With HSE06 ΔSCF on r2SCAN geometries, we obtain for an O atom (of a hydroxyl; neighbours Ga at 1.90 Å (which has 4 O), In at 2.29 Å (5 O); H at 0.985 Å; 0.98 Å from the defect) at interstitial H (charge +1; as a hydroxyl; nearest metals Ga at 2.4 Å, Zn at 2.5 Å, In at 2.7 Å, Ga at 2.8 Å and In at 3.1 Å) in amorphous InGaZnO4 (remark: a learned potential made the glass; without the cell's charged background, about 0.2 eV higher per unit of positive charge) a ΔBE(O 1s) relative to the O mean in the defect-free film of 1.18 eV.

With PBEsol ΔSCF on r2SCAN+rVV10 geometries, we obtain for an O atom (in C9H23Al2O2; bonded to C and 2 Al; one of 2 alike) of the adsorbed product of the step O-SiMe3* + [AlMe2(OiPr)]2 → O-Al2Me3(OiPr)2* + SiMe4 (earlier: SiMe3(NMe2) binds at O-H and loses NMe2 as HNMe2) on (101)-oriented α-cristobalite SiO2 with a single-silanol surface concentration of 4.9 × 10¹⁴ cm⁻² (coverage 0.61 per nm²) (remark: not checked against measurements; the product may have lower forms) a core-level O 1s binding-energy shift (relative to O bonded to C and 2 Al in gaseous [AlMe2(OiPr)]2) of 0.12 eV.